{"compound": "(100) AgNb2PS10 surface", "space_group": "C2/c", "system": "top layer S, then 2 S", "method": "r²SCAN+rVV10", "E_surf [J/m2]": 0.2}
{"compound": "(112) CaNiZnSi2 surface", "space_group": "I-4m2", "system": "top layer Si, then CaNiZn", "method": "r2SCAN meta-GGA", "E_surf [J/m2]": 1.2}
{"compound": "(0001) La6IrO12 surface", "space_group": "R-3", "system": "top layer 3 O, then 3 O and 3 La", "method": "r2SCAN meta-GGA", "E_surf [J/m2]": 0.7}
{"compound": "(001) BiMnS2Cl surface", "space_group": "Pnma", "system": "top layer Mn, then S", "method": "r2SCAN meta-GGA", "E_surf [J/m2]": 0.5}
{"compound": "(100) Gd5Ru2O12 surface", "space_group": "C2/m", "system": "top layer 2 Gd, then 2 O", "method": "r2SCAN meta-GGA", "E_surf [J/m2]": 1.6}
{"compound": "TiNiGe", "space_group": "Pnma", "system": "(100) surface, ending in Ti over Ni", "method": "r2SCAN meta-GGA", "E_surf [J/m2]": 2.4}
{"compound": "(100) La2NiSb surface", "space_group": "Pnma", "system": "top layer Sb, then La and Ni", "method": "r²SCAN+rVV10", "E_surf [J/m2]": 1.2}
{"compound": "(100) Ca8In3 surface", "space_group": "P-1", "system": "top layer Ca, then Ca and Ca2In2", "method": "r2SCAN meta-GGA", "E_surf [J/m2]": 0.7}
{"compound": "(100) Na4Be2SnSi6O18·2H2O surface", "space_group": "C2/c", "system": "top layer a half layer of Be, then 2 O", "method": "r2SCAN meta-GGA", "E_surf [J/m2]": 0.7}
{"compound": "CoV2Se4", "space_group": "C2/m", "system": "(40-1) surface, ending in Co0.5Se0.5 (out of CoSe2) over half a plane of V, half a plane of Se, half a plane of Se, half a plane of V, Co0.5Se1.5 (out of CoSe2) and V", "method": "r2SCAN meta-GGA", "E_surf [J/m2]": 0.6}
{"compound": "Sc2Mo3Si4", "space_group": "Pnma", "system": "(001) surface, ending in Sc2Mo2 over Si", "method": "r2SCAN meta-GGA", "E_surf [J/m2]": 2.4}
{"compound": "(112) Rh2FeSb surface", "space_group": "I4/mmm", "system": "top layer Rh2FeSb, then Rh2FeSb", "method": "r2SCAN meta-GGA", "E_surf [J/m2]": 1.1}